Computed values

| formula | system | theory | remark | result |
|---|---|---|---|---|
| amorphous In-Ga oxide (In:Ga = 2:1) | O atom (bonded to 2 In and 2 Ga; 3.28 Å from the defect) at interstitial H (charge +1; as a hydroxyl; nearest metals In at 2.6 Å, In at 2.6 Å, In at 2.8 Å, Ga at 2.8 Å and Ga at 3.0 Å) | r2SCAN | such values missed their lab check; a learned potential made the glass | quadrupole coupling C_Q of ¹⁷O 1.58 MHz; field-gradient asymmetry η 0.06 |
| amorphous Ga-Zn mixed oxide with a molar Ga-to-Zn ratio of 5:1 | Ga atom (bonded to 4 O; 3.18 Å from the defect) at interstitial H (charge +1; as a hydroxyl; nearest metals Ga at 2.4 Å, Zn at 2.5 Å, Ga at 3.0 Å, Ga at 3.1 Å and Ga at 3.2 Å) | HSE06 on r2SCAN geometries | such values missed their lab check; a learned potential made the glass | quadrupole coupling C_Q of ⁷¹Ga 22.6 MHz |
| TaN(001)/m-HfO2(001)/TaN(001) stack | Hf atom (bonded to 1 H at 1.97 Å and 5 O at 1.99 to 2.26 Å; bonded to the added H; 3.2 Å into the monoclinic HfO2(001) from the electrode's outer plane) at interstitial H (1.8 Å into the monoclinic HfO2(001) from the electrode's outer plane) in a stack | LAK ΔSCF on r2SCAN geometries | atoms' shifts narrowly missed their lab check; one small model of the interface; the stack has a lower, rebuilt form; without the defect, a final state screened by an electron from the metal, up to 1 eV under the poorly screened one; a final state screened by an electron from the metal, up to 1 eV under the poorly screened one; the frozen core made Hf's shifts 21% too large in test molecules | core-level Hf 4f binding-energy shift (relative to the same atom without the defect) 0.24 eV |
| AlH(CH3)2(ads) → AlH(CH3)(ads) + CH3(ads) on Al3Ta(110) (Al termination, I precoverage 5.7 nm⁻²) | periodic surface cell of 1.4 square nanometres | harmonic transition-state theory on RPBE//rev-vdW-DF2 | the layer rearranges into a higher form than its reference, and a lower one may exist; an adsorbed state may be short-lived; only an estimate, as no saddle converged; further bonds break past the saddle | log10 of the backward rate constant in s⁻¹ (300 °C, per site at unit coverages) 10.9 |